r2SCAN+rVV10 predicts that the calcium tin iodide CaSnI$_4$ (space group C2/m) has a √⟨u²⟩ per Cartesian component for Ca at 0 K of 0.059 Å, a √⟨u²⟩ per Cartesian component for Sn at 0 K of 0.049 Å and a √⟨u²⟩ per Cartesian component for I at 0 K of 0.048 Å.
r2SCAN+U predicts that K2Co(SeO4)2·2H2O (space group P-1) has a √⟨u²⟩ per Cartesian component for K at 0 K of 0.064 Å, a √⟨u²⟩ per Cartesian component for Co at 0 K of 0.045 Å, a √⟨u²⟩ per Cartesian component for H at 0 K of 0.142 Å, a √⟨u²⟩ per Cartesian component for Se at 0 K of 0.041 Å and a √⟨u²⟩ per Cartesian component for O at 0 K of 0.068 Å.
r2SCAN meta-GGA gives B2 IrGa a √⟨u²⟩ per Cartesian component for Ir at 0 K of 0.030 Å and a √⟨u²⟩ per Cartesian component for Ga at 0 K of 0.038 Å.
r2SCAN meta-GGA gives TlAgZnF6 (space group P-31c) a √⟨u²⟩ per Cartesian component for Tl at 0 K of 0.039 Å, a √⟨u²⟩ per Cartesian component for Ag at 0 K of 0.048 Å, a √⟨u²⟩ per Cartesian component for Zn at 0 K of 0.048 Å and a √⟨u²⟩ per Cartesian component for F at 0 K of 0.072 Å.
r2SCAN meta-GGA gives the zirconium titanium nitride ZrTi$_3$N$_4$ (space group Cmmm) a √⟨u²⟩ per Cartesian component for Zr at 0 K of 0.031 Å, a √⟨u²⟩ per Cartesian component for Ti at 0 K of 0.041 Å and a √⟨u²⟩ per Cartesian component for N at 0 K of 0.050 Å.
r2SCAN meta-GGA gives FeB-type HfB (space group Pnma) a √⟨u²⟩ per Cartesian component for Hf at 0 K of 0.026 Å and a √⟨u²⟩ per Cartesian component for B at 0 K of 0.056 Å.
r2SCAN meta-GGA gives the manganese titanium sulfide Mn$_2$TiS$_4$ (space group C2/m) a √⟨u²⟩ per Cartesian component for Mn at 0 K of 0.050 Å, a √⟨u²⟩ per Cartesian component for Ti at 0 K of 0.048 Å and a √⟨u²⟩ per Cartesian component for S at 0 K of 0.051 Å.
r2SCAN meta-GGA gives the magnesium hafnium zirconium nitride Mg$_2$HfZrN$_4$ (space group P2/m) a √⟨u²⟩ per Cartesian component for Mg at 0 K of 0.052 Å, a √⟨u²⟩ per Cartesian component for Hf at 0 K of 0.027 Å, a √⟨u²⟩ per Cartesian component for Zr at 0 K of 0.032 Å and a √⟨u²⟩ per Cartesian component for N at 0 K of 0.051 Å.
r2SCAN meta-GGA gives Ba3YRhO6 (space group R-3c) a √⟨u²⟩ per Cartesian component for Ba at 0 K of 0.035 Å, a √⟨u²⟩ per Cartesian component for Y at 0 K of 0.034 Å, a √⟨u²⟩ per Cartesian component for Rh at 0 K of 0.031 Å and a √⟨u²⟩ per Cartesian component for O at 0 K of 0.058 Å.
r2SCAN meta-GGA gives the copper magnesium aluminum oxide CuMg$_{14}$AlO$_{16}$ (space group Pmmm) a √⟨u²⟩ per Cartesian component for Cu at 0 K of 0.048 Å, a √⟨u²⟩ per Cartesian component for Mg at 0 K of 0.047 Å, a √⟨u²⟩ per Cartesian component for Al at 0 K of 0.049 Å and a √⟨u²⟩ per Cartesian component for O at 0 K of 0.051 Å.
r2SCAN+rVV10 predicts that intermetallic Nd$_3$Au$_3$Bi$_4$ (space group I$\bar{4}$3d) has a √⟨u²⟩ per Cartesian component for Nd at 0 K of 0.037 Å, a √⟨u²⟩ per Cartesian component for Au at 0 K of 0.036 Å and a √⟨u²⟩ per Cartesian component for Bi at 0 K of 0.033 Å.
r2SCAN meta-GGA predicts that the zirconium cobalt silicide ZrCo$_2$Si$_2$ (space group I4/mmm) has a √⟨u²⟩ per Cartesian component for Zr at 0 K of 0.036 Å, a √⟨u²⟩ per Cartesian component for Co at 0 K of 0.036 Å and a √⟨u²⟩ per Cartesian component for Si at 0 K of 0.043 Å.
r2SCAN meta-GGA predicts that NaSr4Sb3O12 (space group P21/c) has a √⟨u²⟩ per Cartesian component for Na at 0 K of 0.054 Å, a √⟨u²⟩ per Cartesian component for Sr at 0 K of 0.042 Å, a √⟨u²⟩ per Cartesian component for Sb at 0 K of 0.029 Å and a √⟨u²⟩ per Cartesian component for O at 0 K of 0.059 Å.
r2SCAN meta-GGA gives intermetallic SrPd (space group Cmcm) a √⟨u²⟩ per Cartesian component for Sr at 0 K of 0.046 Å and a √⟨u²⟩ per Cartesian component for Pd at 0 K of 0.046 Å.
r2SCAN+rVV10 gives Ba$_3$As$_2$P (space group P$\bar{6}$2m) a √⟨u²⟩ per Cartesian component for Ba at 0 K of 0.040 Å, a √⟨u²⟩ per Cartesian component for As at 0 K of 0.047 Å and a √⟨u²⟩ per Cartesian component for P at 0 K of 0.058 Å.
r2SCAN meta-GGA predicts that CsCl-type LaHg (space group Pm-3m) has a √⟨u²⟩ per Cartesian component for La at 0 K of 0.044 Å and a √⟨u²⟩ per Cartesian component for Hg at 0 K of 0.046 Å.
r2SCAN+rVV10 gives the potassium tin selenide K$_2$Sn$_2$Se$_5$ (space group C2/c) a √⟨u²⟩ per Cartesian component for K at 0 K of 0.070 Å, a √⟨u²⟩ per Cartesian component for Sn at 0 K of 0.041 Å and a √⟨u²⟩ per Cartesian component for Se at 0 K of 0.049 Å.
r2SCAN meta-GGA predicts that PtS (space group P42/mmc) has a √⟨u²⟩ per Cartesian component for Pt at 0 K of 0.030 Å and a √⟨u²⟩ per Cartesian component for S at 0 K of 0.041 Å.
r2SCAN meta-GGA predicts that hexagonal YGaO$_3$ (space group P6$_3$cm) has a √⟨u²⟩ per Cartesian component for Y at 0 K of 0.034 Å, a √⟨u²⟩ per Cartesian component for Ga at 0 K of 0.036 Å and a √⟨u²⟩ per Cartesian component for O at 0 K of 0.053 Å.
r2SCAN+rVV10 gives the scandium indium hafnium selenide Sc$_3$In$_3$HfSe$_8$ (space group R$\bar{3}$m) a √⟨u²⟩ per Cartesian component for Sc at 0 K of 0.048 Å, a √⟨u²⟩ per Cartesian component for In at 0 K of 0.056 Å, a √⟨u²⟩ per Cartesian component for Hf at 0 K of 0.035 Å and a √⟨u²⟩ per Cartesian component for Se at 0 K of 0.043 Å.
r2SCAN meta-GGA predicts that monazite-type BiPO4 (space group P21/c) has a √⟨u²⟩ per Cartesian component for Bi at 0 K of 0.034 Å, a √⟨u²⟩ per Cartesian component for P at 0 K of 0.040 Å and a √⟨u²⟩ per Cartesian component for O at 0 K of 0.059 Å.
r2SCAN meta-GGA gives Zr2Ru3Sb2 (space group R3m) a √⟨u²⟩ per Cartesian component for Zr at 0 K of 0.033 Å, a √⟨u²⟩ per Cartesian component for Ru at 0 K of 0.032 Å and a √⟨u²⟩ per Cartesian component for Sb at 0 K of 0.032 Å.
r2SCAN meta-GGA predicts that the magnesium beryllium arsenide MgBe$_2$As$_2$ (space group P$\bar{3}$m1) has a √⟨u²⟩ per Cartesian component for Mg at 0 K of 0.063 Å, a √⟨u²⟩ per Cartesian component for Be at 0 K of 0.072 Å and a √⟨u²⟩ per Cartesian component for As at 0 K of 0.040 Å.
r2SCAN meta-GGA predicts that BaY2MnS5 (space group I4/mcm) has a √⟨u²⟩ per Cartesian component for Ba at 0 K of 0.042 Å, a √⟨u²⟩ per Cartesian component for Y at 0 K of 0.042 Å, a √⟨u²⟩ per Cartesian component for Mn at 0 K of 0.047 Å and a √⟨u²⟩ per Cartesian component for S at 0 K of 0.057 Å.